DFT results

Crystal & System & Theory & Remark & Result \\
\hline
amorphous oxide with a metal composition of In:Ga:Zn = 2:3:1 & O atom (neighbours In at 2.12 Å (which has 5 O), In at 2.22 Å (5 O), In at 2.24 Å (6 O), In at 2.36 Å (4 O); 3.19 Å from the defect) at an O vacancy (charge +1; the missing O was bonded to 1 In and 2 Ga; nearest metals Ga at 1.8 Å, In at 1.9 Å, Ga at 2.8 Å, Ga at 3.2 Å and Ga at 3.6 Å) & HSE06 on r2SCAN geometries & not checked against measurements; a learned potential made the glass; this form is never the stable one in HSE06 & Fermi contact coupling A_iso of ¹⁷O -43.8 MHz; smallest-magnitude principal value of the ¹⁷O hyperfine tensor -32.5 MHz; ¹⁷O hyperfine tensor eigenvalue of second-largest magnitude -32.8 MHz; ¹⁷O hyperfine principal value (largest in magnitude) -66.2 MHz \\
wurtzite GaN doped with 33.3% In on the cation sites & (0001) layer, -1% biaxial strain, one quasi-random Ga32In16N48 structure, lowest polarization-inversion path found with no constraint on the path, 48 formula units & HSE06 on r2SCAN+rVV10 geometries & - & calculated bandgap (at the transition state) 2.15 eV \\
indium gallium oxide (amorphous, 1 In per 1 Ga) & O atom (neighbours Ga at 1.84 Å (which has 4 O), Ga at 1.88 Å (4 O), In at 2.08 Å (5 O); 3.06 Å from the defect) at interstitial H (charge -1; as H on metal; nearest metals In at 1.7 Å, In at 2.0 Å, Ga at 3.2 Å, Ga at 3.5 Å and In at 3.5 Å) & DFT-r2SCAN & not checked against measurements; a learned potential made the glass; usually not the lowest form at this charge; includes a lasting rearrangement of the glass; without the cell's charged background, about 0.2 eV higher per unit of positive charge; with the core hole its sign may differ & O 1s BE shift (initial state only) vs. mean O BE of the defect-free film 0.39 eV; initial-state O 1s core-level binding energy shift relative to the same atom in the defect-free structure 0.34 eV \\
interstitial N atom at the coincidence interface formed by the Al3Sc(111) and Ti(0001) surfaces & one solute per 0.87 nm² of interface, lattice-matched at 1:4 surface cells with a 0° twist, mismatch strain of -1.6% and -1.6% taken up by Ti & DFT-PBEsol & the same calculation in r2SCAN missed its lab check; an idealized interface, with no sites tried inside the Ti; a lower, rearranged form isn't counted; the conductor would break within itself first & effect of solute on work of separation, per solute atom, Rice-Wang (positive = cohesion-enhancing, negative = embrittling), Ti-side fracture surface carrying the solute -0.69 eV \\
a-InGaZnO4 cooled at a rate of 3 × 10¹² K/s & O atom (bonded to 2 In, 1 Ga and 1 Zn at 1.85 to 2.26 Å), no defects, quench #1 & LAK on r2SCAN geometries & such values missed their lab check; a learned potential made the glass & nuclear quadrupole coupling constant C_Q of ¹⁷O -3.66 MHz \\
gaseous Cu(acac)2 & acac: acetylacetonate & ωB97M-V//ωB97X-D3(BJ) & - & ground-state multiplicity 2 \\
unsupported 8-cation-layer (011) slab cleaved from ferroelectric o-ZrO2 (Pca21) & polar along c, each face carrying 3 NH3 per 38 Å² surface cell & r2SCAN+rVV10 & not checked against measurements; it may have no barrier to the lower form; only metastable & average Bader charge of 3-fold coordinated O on the positive polar surface -1.32 e; mean bond distance to the cation for 1-coordinate OH on the positively polarised face 2.06 Å; mean net charge from Bader analysis of OH with 1 cation neighbour on the polarisation's positive face -0.72 e \\
one V atom on free-standing monolayer 1H-NbS2 with one S vacancy in the upper face & where it lands from above & rev-vdW-DF2 & the same calculation in r2SCAN+rVV10 missed its lab check & z coordinate relative to the sheet's mid-plane 1.94 Å \\
the gas-phase dissociation AlCl2(NHtBu)⁻ → AlCl2⁻ + NHtBu & - & ωB97M-V//ωB97X-D3(BJ) & not checked against measurements & dissociation energy (T = 0 K) 2.52 eV \\
Pt(MeCp)Me3 adsorbed on bare monoclinic HfO2(-111) & intact molecule, surface coverage 0.76 nm^-2 & HSE06-D3//r2SCAN+rVV10 & not checked against measurements & adsorption energy (negative if bound) -1.33 eV \\
4H-SiC & zinc incorporated on the carbon sublattice, 4H, C(h) site, neutral charge state, 2 unpaired electrons, defect concentration 1×10²⁰ cm⁻³, directionally averaged & PBEsol (partly with r2SCAN force constants) + T-matrix and Boltzmann transport & the same calculation in r2SCAN missed its lab check; leaves out scattering by the defect's spin or reorientation; may not be converged in the phonon mesh; from a small supercell, whose images affect the defect strongly; sensitive to a small gap between the defect's levels & kL (T = 300 K, boundary scattering length 20 nm) 21.1 W/m·K; kL (T = 300 K, boundary scattering length 100 nm) 38.3 W/m·K; kL (T = 300 K, boundary scattering length 1000 nm) 57.0 W/m·K \\
clean RuAl(110) & surface Ru atom (bonded to H, 6 Al and 4 Ru; level with the adsorbate-free surface's top heavy atom; one of 2 alike) beside reacted Ru(EtCp)2 (split into C14H17Ru (on Al and Ru) and H (on Ru)), adsorbed at an areal density of 1.00/nm² & r2SCAN ΔSCF on r2SCAN+rVV10 geometries & its lab check passed, but had no case like this; other products may be lower & Ru 3d5/2 BE shift from the substrate signal -0.06 eV; initial-state Ru 3d5/2 chemical shift referenced to the substrate signal -0.02 eV; final-state component of the Ru 3d5/2 CLS (referenced to the substrate line) -0.04 eV \\
Si-Si bond cleavage in SiHF2-SiH3 (a cluster model of silicon) by HF2⁻ in aqueous solution & associative pathway, 3 additional explicit waters, etchant concentration 1 mol/L & ωB97M-V/SMD//B3LYP-D4 & this method missed its lab check & electronic energy of the reactant complex relative to the isolated reactants -36.2 kJ mol⁻¹; Eel(TS1, Si-F formation) − Eel(separated reactants) -39.2 kJ mol⁻¹; electronic energy of formation of the first intermediate (adduct) from the isolated reactants -71.5 kJ mol⁻¹; electronic energy of the second transition state relative to the separated reactants (Si-F forms and H transfer) -38.8 kJ/mol; electronic energy of the second intermediate (adduct) relative to the isolated reactants -50.8 kJ mol⁻¹; electronic energy of the third transition state relative to the separated reactants (Si-Si breaks) -14.5 kJ/mol \\
the gas-phase reaction W(CO)5(thf) → W(CO)5 + THF & thf: tetrahydrofuran & ωB97M-V//PBE0-D3(BJ) & this method missed its lab check & bond dissociation enthalpy at 298 K 118.9 kJ mol⁻¹; free energy change ΔG for the reaction at 298 K, 1 bar 70 kJ mol⁻¹; free energy change ΔG for the reaction at 500 K, 1 bar 34 kJ mol⁻¹; free energy change ΔG for the reaction at 700 K, 1 bar -1 kJ mol⁻¹ \\
H-covered InP(001), 2×2 reconstructed & reaction Mg(C5H5)2(g) + H* → MgC5H5* + C5H6(g) (exchange with a surface group; the molecule's C atom bonds to the surface group's H atom, and the rest of the molecule stays on the surface) at a surface P atom, one H atom per surface dimer, 1.39 nm² supercell & r2SCAN+rVV10 & - & transition-state interatomic distance of the C–H bond made in the reaction 1.40 Å; TS bond length r(Mg–C), shortest of 5 bonds broken in the reaction 2.33 Å; length of the longest of 5 scissile Mg–C bonds in the TS geometry 3.30 Å; TS bond length of the P–H bond that is cleaved 1.72 Å; lower-bound estimate of the transition structure's imaginary frequency 801 1/cm \\
polar orthorhombic (Pca21) Hf0.5Zr0.5O2 with Ca on 6.25% of the cation sites and compensating vacancies on 3.12% of the O sites & (001) film at +2% biaxial strain, one quasi-random Hf15Zr15Ca2O62 cell & r2SCAN+rVV10 & - & effective number of nearest neighbors of Ca 5.9; mean Ca bond length 2.328 Å; effective number of nearest neighbors of Hf 6.5; mean Hf bond length 2.137 Å; effective number of nearest neighbors of Zr 6.3; mean Zr bond length 2.148 Å \\